Simulation summary

Task: estimate the LAK on r2SCAN geometries result for a Ga atom (bonded to 4 O; 2.93 Å from the defect) (the higher in coupling of 2 such) at an O vacancy holding one H (charge -1; as H on metal; the missing O was bonded to 2 Ga and 1 Zn; nearest metals Ga at 1.4 Å, Ga at 2.1 Å, Zn at 2.6 Å, Ga at 2.9 Å and Ga at 3.1 Å) in amorphous In-Ga-Zn-O (In:Ga:Zn = 1:2:1) (remark: such values missed their lab check; a learned potential made the glass; it may ionize in a larger cell; metals trap two of the electrons, and in HSE06 such forms are almost never as stable as charge +1; the sign means little, as η is near 1).
Answer: ⁷¹Ga C_Q 11.4 MHz

Task: estimate the HSE06 on r2SCAN geometries result for a Ga atom (bonded to 5 O; 3.02 Å from the defect) at an O vacancy (charge +2; the missing O was bonded to 2 In and 1 Ga; nearest metals In at 2.1 Å, In at 2.7 Å, Ga at 3.0 Å, Ga at 3.0 Å and Ga at 3.2 Å) in amorphous In-Ga oxide (In:Ga = 1:1) (remark: such values missed their lab check; a learned potential made the glass; includes a lasting rearrangement of the glass).
Answer: ⁷¹Ga C_Q 17.5 MHz

Q: What does r²SCAN give for a Ga atom (bonded to 4 O; 3.09 Å from the defect) at an O vacancy (charge +2; the missing O was bonded to 1 Ga and 3 Zn; nearest metals Zn at 2.0 Å, Zn at 2.4 Å, Zn at 2.6 Å, Ga at 2.6 Å and Zn at 3.0 Å) in amorphous Ga-Zn oxide (Ga:Zn = 1:5) (remark: such values missed their lab check; a learned potential made the glass)?
A: The ⁷¹Ga C_Q is -8.6 MHz and the asymmetry parameter of the nuclear quadrupole interaction is 0.72.

Q: What does HSE06 on r2SCAN geometries give for a Ga atom (bonded to 4 O at 1.84 to 1.85 Å) in amorphous In-Ga-Zn-O (In:Ga:Zn = 5:1:6) (defect-free, quenched sample 7) (remark: such values missed their lab check; a learned potential made the glass)?
A: The ⁷¹Ga C_Q is 14.2 MHz.